a Se vacancy near the amorphous Al$_2$O$_3$/monolayer WSe$_2$ interface (1L-WSe$_2$ side of interface 1, defect-interface separation 1.6 Å) was studied in r2SCAN+rVV10 (remark: one site in one model; one charge is only metastable; includes a wider rearrangement of the stack; the same calculation in HSE06 missed its lab check), where its transition level above valence band of monolayer WSe2 (-1/-2) equals 1.67 eV.

a Se vacancy with added NH near the interface of amorphous HfO2 on monolayer WSe2 (1L-WSe$_2$ side of interface 1, defect-interface separation 1.6 Å) was studied in TASK (remark: one site in one model; one charge is only metastable; the passivant doesn't stay bonded at the defect; the same calculation in HSE06 missed its lab check), where its transition level above valence band of monolayer WSe2 (+2/+1) equals -0.17 eV, its transition level above valence band of monolayer WSe2 (+1/0) equals -0.12 eV and its transition level above valence band of monolayer WSe2 (0/-2) equals 1.64 eV.